Cd5ZnS3Se3 (space group P3m1) (-2.25% equibiaxial strain in (10-10), other strain components zero) was studied in DFT (r2SCAN), where its electron effective mass m* equals 0.14 m_0.
NiGe4 (space group P3121) (+2% biaxial strain in the (0001) plane) was studied in DFT (r2SCAN), where its DOS near E_F (about ±0.4 eV) equals 0.364 states/eV per atom, its strain energy per atom equals 7.115 meV atom⁻¹ and its average in-plane stress (σ_xx + σ_yy)/2 (tensile > 0) equals 3.462 GPa.
USn (space group R-3m) was studied in DFT (r2SCAN), where its mean atomic volume equals 23.8 Å3/atom.
LaMn2 (space group Fd-3m) was studied in SevenNet-l3i5 (machine-learned potential) (remark: not the ground state), where its polycrystalline longitudinal sound velocity equals 3.716 km/s, its polycrystalline shear wave velocity equals 0.988 km/s and its elastic Debye temperature θ_D equals 128.5 K.
Within M06-2X, ordered In0.75Ga0.25As0.75P0.25 (space group Cm) is found to have a calculated E_gap of 3.33 eV.
Within DFT (r2SCAN), Ba2Nb3O8 (space group C2/m) is found to have a density ρ of 5.583 g/cm^3, an average distance from each atom to its closest neighbor of 2.115 Å, an a of 12.58 Å, a b-axis length of 6.391 Å, a lattice parameter c of 5.339 Å and a β (conventional cell) of 109.2 deg.
Within hybrid DFT (HSE06), Pt2Pd3 (space group I4/mmm) is found to have a mean atomic volume of 14.9 Å3/atom.
Hf2Zr2RuRh3 (space group Pm) (Amm2 order with 40% unlike pairs) was studied in DFT (r2SCAN), where its DOS near E_F (about ±0.4 eV) equals 0.426 states/eV per atom.